{"compound": "β-Ga2O3 (C2/m) with Nb on 4.17% of the Ga sites (1.6×10²¹ cm⁻³)", "system": "periodic array of neutral dopants, site beside 6 O, at the undoped r2SCAN lattice, site symmetry m, no spin-orbit coupling", "method": "r²SCAN", "remark": "the same calculation in HSE06 missed its lab check; dopant states pin the Fermi level, so the carrier count is an estimate", "Drude optical mass parallel to a for the undoped host bands rigidly filled with the same number of conduction electrons [m₀]": 0.387, "b-axis optical effective mass of the pure host with the Fermi level rigidly shifted to give the same electron density [m₀]": 0.381, "m*_opt ⊥ ab (rigid-band model of the undoped host at the same electron density) [m₀]": 0.371}